Within r2SCAN+rVV10, Ce2NSBr2 (#26) is found to have a magnetic moment of 0.00 μB per atom.
Within r2SCAN+U, BaSrFe4O8 (Imm2) is found to have an average Ba Bader charge of 1.65 e, an average Sr Bader charge of 1.65 e, an average Fe Bader charge of 1.77 e and an average O Bader charge of -1.30 e.
Ba2EuPaO6 (#14) was studied in r²SCAN, where its number of electrons in occupied 6d states per Pa atom equals 1.8, its occupied Pa 6d band center relative to the valence band maximum equals -3.15 eV, its number of electrons in occupied 5f states per Pa atom equals 1.5, its occupied Pa 5f band center relative to the valence band maximum equals -2.00 eV, its number of electrons in occupied 2p states per O atom equals 4.9 and its occupied O 2p band center relative to the valence band maximum equals -2.15 eV.
LaMg2MnN4 (#31) was studied in r²SCAN, where its average Bader volume of La equals 20.6 Å3, its average Bader volume of Mg equals 5.4 Å3, its average Bader volume of Mn equals 8.3 Å3 and its average Bader volume of N equals 17.6 Å3.
Within r2SCAN+rVV10 shifted to the HSE06 gap, Cs3Tb3PuS8 (#166) (remark: 4f levels left out) is found to have a theoretical offset of the absorption onset above the band gap of 0.20 eV, an optical absorption edge at 10 μm⁻¹ (direct transitions only) of 3.98 eV, a direct absorption coefficient at 589 nm of 0.15 per μm and a photovoltaic efficiency limit of a 0.5 μm film from direct optical transitions of 17.1 %.
Within r²SCAN, NiRhPtZn (#119) is found to have a density of states at the Fermi level with spin-orbit coupling of 0.51 per eV per atom and a cohesive energy including spin-orbit coupling of 4.39 eV/atom.
Within r2SCAN+rVV10, BaPb2Br6 (#162) is found to have an electron DOS mass mde of 0.60 mₑ, a conduction band effective density of states Nc at 300 K of 1.2e+19 per cm³, an energy separation between the two lowest conduction bands of 0.54 eV, an effective mass of a hole (m*h) of 1.8 mₑ, a valence-band density-of-states effective mass of 1.8 mₑ and a Nv at 300 K of 6.2e+19 per cm³.
Within r2SCAN+rVV10, CrAsSe3 (#62) is found to have a hole effective mass along a of 0.94 mₑ, a b-axis hole effective mass of 1.0 mₑ and an effective hole mass along the crystallographic c axis of 1.5 mₑ.
Within r2SCAN shifted to the HSE06 gap, Cs4IrO5 (#79) is found to have a theoretical offset of the absorption onset above the band gap of 0.07 eV, an optical absorption edge at 10 μm⁻¹ (direct transitions only) of 2.59 eV, a direct absorption coefficient at 589 nm of 0.00 per μm and a photovoltaic efficiency limit of a 0.5 μm film from direct optical transitions of 10.3 %.
Within r2SCAN+rVV10, CaAgScTe3 (#12) is found to have a bulk/shear modulus ratio of 2.20, a P-wave velocity VP of 3.73 km/s, a shear wave velocity of 1.98 km/s, an average sound velocity of 2.22 km/s, a T_Debye of 217 K and a κ_min of 0.46 W/m-K.
The 99Ru Mössbauer spectrum of V2Ru5P (Pbam) was studied in r²SCAN, where its mean isomer shift δ with respect to metallic ruthenium equals -0.14 mm/s.
KBi4F13 (#82) was studied in r2SCAN shifted to the HSE06 gap + spin-orbit coupling, where its optical absorption edge at 1 μm⁻¹ (direct transitions only) equals 5.99 eV, its theoretical offset of the absorption onset above the band gap equals 0.19 eV, its optical absorption edge at 10 μm⁻¹ (direct transitions only) equals 6.08 eV, its direct absorption coefficient at 589 nm equals 0.00 per μm and its photovoltaic efficiency limit of a 0.5 μm film from direct optical transitions equals 0.0 %.